Simulation summary

an N vacancy in the interfacial region of the h-BN/ML-WSe2 stack (1.9 Å into the h-BN from interface 1, at a site bonded to 3 B) was studied in HSE06+D3(BJ) (remark: one site in one model; one charge is only metastable; includes a wider rearrangement of the stack; not converged with the cell's size; this method missed its lab check), where its vertical -1→0 CTL above the VBM of 1L WSe2 equals 1.99 eV, its E_relax after vertical transition (-1 → 0) equals 0.25 eV and its mass-weighted displacement ΔQ between charge states 0 and -1 equals 1.4 amu^½ Å.